First-principles data

[r2SCAN meta-GGA] orthorhombic FeNiRuTa in Pmmm, No. 47: electric field gradient Vzz at Ta = -2.30 ×10²¹ V/m², Ta-site field-gradient asymmetry parameter = 0.57, absolute value of eQV_zz/h at the tantalum nucleus = 177 MHz, frequency of the uppermost Ta NQR line = 36.6 MHz, electric field gradient Vzz at Fe = -5.52 ×10²¹ V/m², Fe-site field-gradient asymmetry parameter = 0.98